DFT results

- rhombohedral Ga2Ca3S6 (space group R-3m): HSE06 calculated bandgap energy 1.73 eV
- orthorhombic pentacalcium trialuminate (Ca5Al6O14) (space group Cmc2_1), (110) slab: r2SCAN E_surf 1.29 J/m2
- zincblende aluminium phosphide (space group F-43m), interstitial hydrogen: the study of a defect (r2SCAN, against HSE06's band edges) mid-gap defect formation energy in the most favourable chemical-potential limit 1.92 eV
- Mg3PdCu (space group Cmcm): PBEsol weighted surface energy of the Wulff shape 0.994 J/m2, percentage area of the main crystallographic form in the equilibrium habit 36 %, flatness of the crystal's equilibrium form 1.46, elongation of the equilibrium morphology 1, equilibrium morphology sphericity 0.91, energy of formation of a 5 nm nanocrystal -0.179 eV per atom
- L12 AlZr3: r2SCAN elongation of the equilibrium morphology 1, flatness of the crystal's equilibrium form 1, percentage area of the main crystallographic form in the equilibrium habit 30.4 %, weighted surface energy of the Wulff shape 1.86 J/m2, energy of formation of a 5 nm nanocrystal -0.007 eV per atom, equilibrium morphology sphericity 0.97
- monoclinic FePrGe2O7 (space group P2_1/c): r2SCAN+U (remark: 4f moments left out) net magnetic moment μ 0.00 Bohr magnetons per atom
- tetragonal Ga2SiSe (space group I-42d), (110) slab: r2SCAN E_surf 0.72 J/m2
- monoclinic K3EuP2O8 (space group P2_1/m): r2SCAN enthalpy of formation -2.70 eV per atom
- Heusler GaTaRu2, (110) slab: r2SCAN+rVV10 E_surf 3.05 J/m2
- rhombohedral Al17La2 (space group R-3m): PBEsol shear modulus of elasticity 27 GPa, E 71 GPa
- cubic Pb2K2O3 (space group I2_13), neutral vacancy on the lead sublattice, Pb-rich: r2SCAN E_f 3.58 eV
- hexagonal Sr3AsP2 (space group P-62m): HSE06 calculated smallest valence-to-conduction band separation at the same k-point 1.77 eV, calculated E_g (with SOC) 1.01 eV, mass density 3.78 g/cm3, energy relative to the most stable decomposition products 10 meV/atom
- orthorhombic rubidium pentafluoroaluminate (Rb2AlF5) (space group Pnma): r2SCAN net magnetic moment μ 0.00 Bohr magnetons per atom
- trigonal Ru3V2Si (space group P-3m1): r2SCAN mass density 9.24 g/cm3, energy relative to the most stable decomposition products 15 meV/atom, atomization energy per atom 6.01 eV per atom, density of states at the Fermi energy 0.70 per eV per atom
- ZrNb2C3 (space group P-3m1), (01-12) surface: the study of adsorption in HSE06 (starting from r2SCAN's structures) O adsorption energy (HSE06) 0.093 eV
- tetragonal Ti4SrRa3O12 (space group I4mm): r2SCAN+rVV10 mass density 7.25 g/cm3, energy relative to the most stable decomposition products 16 meV/atom, atomization energy per atom 6.44 eV per atom
- rhombohedral HfSrSb2 (space group R-3m): r2SCAN+rVV10 elongation of the equilibrium morphology 1.08, flatness of the crystal's equilibrium form 1, percentage area of the main crystallographic form in the equilibrium habit 100 %, weighted surface energy of the Wulff shape 0.63 J/m2, energy of formation of a 5 nm nanocrystal -0.754 eV per atom, equilibrium morphology sphericity 0.81
- Nd8YCr7O24 (space group P-1): HSE06 enthalpy of formation -3.04 eV per atom
- Rb2MoO4 (space group Pnma): HSE06 calculated smallest valence-to-conduction band separation at the same k-point 6.14 eV
- monoclinic Al4W (space group Cm), (11-1) slab, slab: large: BEEF-vdW, on RPBE's structures O adsorption energy (BEEF-vdW) -2.136 eV
- orthorhombic zirconium dialuminide (ZrAl2) (space group Cmmm): r2SCAN charge-current spin polarization P_j (majority spin positive) 0.00 %, minimum directional plasma frequency 3.19 eV, largest principal plasma frequency 4.22 eV, ρλ product 21.9 10⁻¹⁶ Ω m², ρλ along the best axis 16.4 10⁻¹⁶ Ω m², product of bulk resistivity and mean free path along the least favourable axis 28.9 10⁻¹⁶ Ω m²
- TiAuAl2 (space group P4/mmm): RPA on RPBE's orbitals, for r2SCAN+rVV10's lowest face E_surf (RPA) 1.75 J/m2
- monoclinic BiTl5Te4 (space group C2/m): r2SCAN shear modulus of elasticity 7 GPa, E 20 GPa
- orthorhombic Sn8TiHf7O32 (space group Fmmm): r2SCANh net magnetic moment μ 0.00 Bohr magnetons per atom
- Sr7Cu8PdO16 (space group C2/m): HSE06 calculated bandgap energy 2.14 eV
- monoclinic Al3InSr2 (space group Cm), (20-1) slab: r2SCAN E_surf 0.66 J/m2
- rhombohedral Al2SrSb2O7 (space group R32): r2SCAN hole polaron level above the VBM 1.49 eV, self-trapping energy for holes 0.547 eV
- Zr5S2 (space group C2/c), (20-1) surface: r2SCAN+rVV10 WF 3.71 eV
- Na3Co2SbO6 (space group C2/m), (131) surface: r2SCAN E_ads(CO) on a metal or metalloid ion -0.72 eV
- tetragonal zinc aluminum selenide (ZnAl2Se4) (space group I-4): r2SCAN+rVV10 shallow-donor binding energy in the hydrogenic effective-mass approximation 51.6 meV, donor Bohr radius 16.7 Å, ε_static (point-charge screening) 8.3
- Zr2PbC (space group P63/mmc), (10-12) surface: r2SCAN E_surf 1.67 J/m2
- tetragonal Sc6Y2O (space group I4/mmm): r2SCAN elongation of the equilibrium morphology 1.01, flatness of the crystal's equilibrium form 1, percentage area of the main crystallographic form in the equilibrium habit 35 %, weighted surface energy of the Wulff shape 1.055 J/m2, energy of formation of a 5 nm nanocrystal -0.408 eV per atom, equilibrium morphology sphericity 0.96